compound  space group  system  functional  remark  result
monoclinic SnCuPt4  C2/m, #12  -  HSE06  doubtful: it includes the strain energy of another functional's geometry  ΔH_f -0.34 eV atom⁻¹
tetragonal NbHf2C3  I4/mmm, #139  (001) face, 13.6 Å thin film  PBEsol  -  electronic density of states near the Fermi level (within about 0.2 eV) 0.203 states/eV per atom
tetragonal CuNi6Co  P4/mmm, #123  -  r²SCAN  -  electronic density of states near the Fermi level (within about 0.4 eV) 0.996 states/eV per atom; spin polarisation of the electronic states near the Fermi level -70.57 %; largest single-site spin moment (m_max) 2.077 Bohr magnetons
monoclinic CuSr2AsO  P21/m, #11  -  PBEsol  doubtful  ε_∞ (isotropic average) 8.898; direction-averaged n(0) 2.983
tetragonal SnTl2MgS4  I-42m, #121  antimony-for-tin substitution, 1/4 substitution  DD-PBE0  doubtful  calculated maximum bandgap in the neighbourhood of the Fermi energy 0.727 eV
NiAgSe3  C2/m  (010) surface, 5.8 Å film  HSE06  doubtful  electron affinity (EA) 5.32 eV
Ni6BSn2  Fm-3m  (111) surface, 17.4 Å film  r2SCAN+rVV10  -  calculated E_g 0.00 eV
tetragonal PtIr2Ti3  P4/mmm, #123  -  PBEsol  -  lowest q = 0 optical phonon frequency ν_opt (minus sign if imaginary) 65.45 cm^-1
trigonal MoNa2F6  P-31m, #162  -  PET-OMat-S (machine-learned potential)  -  V/N 14.2 A^3/atom
SnSc2MgO6  -  film with its surfaces parallel to the (10-10) planes, slab thickness of about 9 Å, indexed in the ordered cell, Sc atoms nearest the surface replaced with Al  HISS  -  calculated E_g 2.66 eV
monoclinic ordered Cs0.5Rb1.5CuAs  Pm, #6  neutral arsenic-on-copper antisite, 32-atom host supercell  r2SCAN+D4  -  calculated maximum bandgap in the neighbourhood of the Fermi energy 0.884 eV; calculated occupied-unoccupied gap 0.884 eV
monoclinic Al3Nb2  C2/m, #12  (100) face, 10.4 Å thin film  PET-OMat-S (machine-learned potential)  -  γ_surf 1.68 J m-2